First-principles data

Cu2GeTe2S [Cmc2_1] / Boltzmann equation in r2SCAN / share of the lattice thermal conductivity that is tunnelling between modes at 300 K by the Boltzmann equation in r2SCAN: 2.44 % / mean width of the phonons, as a share of their frequency, in r2SCAN at 300 K: 2.4 %
ordered Mg0.5Hg0.5S [P-4m2] / Boltzmann equation in r2SCAN+rVV10 / share of the lattice thermal conductivity that is tunnelling between modes at 300 K by the Boltzmann equation in r2SCAN: 4.58 % / ratio of the lattice thermal conductivity in r2SCAN with dispersion forces at 300 K in the best direction to that in the worst: 2.32 / lattice thermal conductivity in r2SCAN with dispersion forces at 300 K in the worst direction: 1.22 W/(m K) / mean width of the phonons, as a share of their frequency, in r2SCAN with dispersion forces at 300 K: 4.3 % / mean lattice thermal conductivity at 300 K by the Boltzmann equation in r2SCAN: 2.29 W/(m K)
Cu2ZnSiSe3S [Cm] / Boltzmann equation in r2SCAN / share of the lattice thermal conductivity that is tunnelling between modes at 300 K by the Boltzmann equation in r2SCAN: 1.89 % / ratio of the best direction's lattice thermal conductivity to the worst's at 300 K by the Boltzmann equation in r2SCAN: 1.08 / lattice thermal conductivity in its worst direction at 300 K by the Boltzmann equation in r2SCAN: 5.19 W/(m K) / mean width of the phonons, as a share of their frequency, at 300 K by the Boltzmann equation in r2SCAN: 2.39 % / mean lattice thermal conductivity in r2SCAN at 300 K: 5.39 W/(m K)
α-Zn3V2O8 / Boltzmann equation in r2SCAN / share of the lattice thermal conductivity that is tunnelling between modes at 300 K by the Boltzmann equation in r2SCAN: 16.72 % / ratio of the best direction's lattice thermal conductivity to the worst's at 300 K by the Boltzmann equation in r2SCAN: 1.26 / lattice thermal conductivity in r2SCAN at 300 K in the worst direction: 3.05 W/(m K) / mean width of the phonons, as a share of their frequency, at 300 K by the Boltzmann equation in r2SCAN: 3.87 % / mean lattice thermal conductivity at 300 K by the Boltzmann equation in r2SCAN: 3.32 W/(m K)
ordered Mg0.5Hg0.5Se [Pmn2_1] / Boltzmann equation in r2SCAN / share of the lattice thermal conductivity that is tunnelling between modes at 300 K by the Boltzmann equation in r2SCAN: 12.00 % / ratio of the best direction's lattice thermal conductivity to the worst's at 300 K by the Boltzmann equation in r2SCAN: 2.35 / lattice thermal conductivity in its worst direction at 300 K by the Boltzmann equation in r2SCAN: 0.50 W/(m K) / mean width of the phonons, as a share of their frequency, at 300 K by the Boltzmann equation in r2SCAN: 5.20 % / mean lattice thermal conductivity in r2SCAN at 300 K: 0.80 W/(m K)
Sr2CaWO6 [P2_1/c] / Boltzmann equation in r2SCAN / share of the lattice thermal conductivity that is tunnelling between modes at 300 K by the Boltzmann equation in r2SCAN: 15.51 % / ratio of the best direction's lattice thermal conductivity to the worst's at 300 K by the Boltzmann equation in r2SCAN: 1.17 / lattice thermal conductivity in its worst direction at 300 K by the Boltzmann equation in r2SCAN: 2.49 W/(m K) / mean width of the phonons, as a share of their frequency, at 300 K by the Boltzmann equation in r2SCAN: 3.37 % / mean lattice thermal conductivity in r2SCAN at 300 K: 2.67 W/(m K)
Pb3GeO5 [P2_1] / Boltzmann equation in r2SCAN / share of the lattice thermal conductivity that is tunnelling between modes at 300 K by the Boltzmann equation in r2SCAN: 33.28 % / ratio of the best direction's lattice thermal conductivity to the worst's at 300 K by the Boltzmann equation in r2SCAN: 1.24 / lattice thermal conductivity in its worst direction at 300 K by the Boltzmann equation in r2SCAN: 0.81 W/(m K) / mean width of the phonons, as a share of their frequency, at 300 K by the Boltzmann equation in r2SCAN: 6.44 % / mean lattice thermal conductivity in r2SCAN at 300 K: 0.878 W/(m K)
InAl3N4 [Cm] / Boltzmann equation in r2SCAN / share of the lattice thermal conductivity that is tunnelling between modes at 300 K by the Boltzmann equation in r2SCAN: 0.00 % / ratio of the best direction's lattice thermal conductivity to the worst's at 300 K by the Boltzmann equation in r2SCAN: 1.58 / lattice thermal conductivity in its worst direction at 300 K by the Boltzmann equation in r2SCAN: 69.33 W/(m K) / mean width of the phonons, as a share of their frequency, in r2SCAN at 300 K: 0.3 % / mean lattice thermal conductivity at 300 K by the Boltzmann equation in r2SCAN: 85.35 W/(m K)
TaNbO4 [C2/m] / Boltzmann equation in r2SCAN / share of the lattice thermal conductivity that is tunnelling between modes at 300 K by the Boltzmann equation in r2SCAN: 1.88 % / ratio of the best direction's lattice thermal conductivity to the worst's at 300 K by the Boltzmann equation in r2SCAN: 1.65 / lattice thermal conductivity in its worst direction at 300 K by the Boltzmann equation in r2SCAN: 8.97 W/(m K) / mean width of the phonons, as a share of their frequency, at 300 K by the Boltzmann equation in r2SCAN: 1.14 % / mean lattice thermal conductivity in r2SCAN at 300 K: 11.3 W/(m K)
AgAlTe2 [I-42d] / Boltzmann equation in r2SCAN+rVV10 / share of the lattice thermal conductivity that is tunnelling between modes at 300 K by the Boltzmann equation in r2SCAN: 5.58 % / ratio of the best direction's lattice thermal conductivity to the worst's at 300 K by the Boltzmann equation in r2SCAN: 1.11 / lattice thermal conductivity in its worst direction at 300 K by the Boltzmann equation in r2SCAN: 1.43 W/(m K) / mean width of the phonons, as a share of their frequency, at 300 K by the Boltzmann equation in r2SCAN: 2.72 % / mean lattice thermal conductivity at 300 K by the Boltzmann equation in r2SCAN: 1.53 W/(m K)
ordered Hf0.25Zr0.75O2 [I-42m] / Boltzmann equation in r2SCAN / share of the lattice thermal conductivity that is tunnelling between modes at 300 K by the Boltzmann equation in r2SCAN: 23.00 % / ratio of the best direction's lattice thermal conductivity to the worst's at 300 K by the Boltzmann equation in r2SCAN: 1.25 / lattice thermal conductivity in r2SCAN at 300 K in the worst direction: 3.03 W/(m K) / mean width of the phonons, as a share of their frequency, at 300 K by the Boltzmann equation in r2SCAN: 6.10 % / mean lattice thermal conductivity at 300 K by the Boltzmann equation in r2SCAN: 3.54 W/(m K)
OsAs4 [C2/m] / Boltzmann equation in r2SCAN / share of the lattice thermal conductivity that is tunnelling between modes at 300 K by the Boltzmann equation in r2SCAN: 0.17 % / ratio of the best direction's lattice thermal conductivity to the worst's at 300 K by the Boltzmann equation in r2SCAN: 1.44 / lattice thermal conductivity in its worst direction at 300 K by the Boltzmann equation in r2SCAN: 21.59 W/(m K) / mean width of the phonons, as a share of their frequency, at 300 K by the Boltzmann equation in r2SCAN: 0.29 % / mean lattice thermal conductivity in r2SCAN at 300 K: 26.4 W/(m K)
CdAlSbSe [R3m] / Boltzmann equation in r2SCAN / share of the lattice thermal conductivity that is tunnelling between modes at 300 K by the Boltzmann equation in r2SCAN: 1.00 % / ratio of the best direction's lattice thermal conductivity to the worst's at 300 K by the Boltzmann equation in r2SCAN: 1.21 / lattice thermal conductivity in r2SCAN at 300 K in the worst direction: 7.60 W/(m K) / mean width of the phonons, as a share of their frequency, at 300 K by the Boltzmann equation in r2SCAN: 1.00 % / mean lattice thermal conductivity at 300 K by the Boltzmann equation in r2SCAN: 8.70 W/(m K)
CdInSbTe [R3m] / Boltzmann equation in r2SCAN+rVV10 / share of the lattice thermal conductivity that is tunnelling between modes at 300 K by the Boltzmann equation in r2SCAN: 1.00 % / ratio of the best direction's lattice thermal conductivity to the worst's at 300 K by the Boltzmann equation in r2SCAN: 1.05 / lattice thermal conductivity in its worst direction at 300 K by the Boltzmann equation in r2SCAN: 5.27 W/(m K) / mean width of the phonons, as a share of their frequency, at 300 K by the Boltzmann equation in r2SCAN: 1.90 % / mean lattice thermal conductivity at 300 K by the Boltzmann equation in r2SCAN: 5.45 W/(m K)
karrooite (MgTi2O5) [Cmcm] / Boltzmann equation in r2SCAN / share of the lattice thermal conductivity that is tunnelling between modes at 300 K by the Boltzmann equation in r2SCAN: 7.14 % / ratio of the best direction's lattice thermal conductivity to the worst's at 300 K by the Boltzmann equation in r2SCAN: 1.17 / lattice thermal conductivity in its worst direction at 300 K by the Boltzmann equation in r2SCAN: 9.31 W/(m K) / mean width of the phonons, as a share of their frequency, at 300 K by the Boltzmann equation in r2SCAN: 2.89 % / mean lattice thermal conductivity at 300 K by the Boltzmann equation in r2SCAN: 9.97 W/(m K) / mean lattice thermal conductivity in r2SCAN at 300 K in grains of 20 nm: 3.82 W/(m K)
double perovskite Ca2ScSbO6 / Boltzmann equation in r2SCAN / share of the lattice thermal conductivity that is tunnelling between modes at 300 K by the Boltzmann equation in r2SCAN: 7.75 % / ratio of the best direction's lattice thermal conductivity to the worst's at 300 K by the Boltzmann equation in r2SCAN: 1.11 / lattice thermal conductivity in its worst direction at 300 K by the Boltzmann equation in r2SCAN: 6.68 W/(m K) / mean width of the phonons, as a share of their frequency, in r2SCAN at 300 K: 1.8 % / mean lattice thermal conductivity at 300 K by the Boltzmann equation in r2SCAN: 6.93 W/(m K)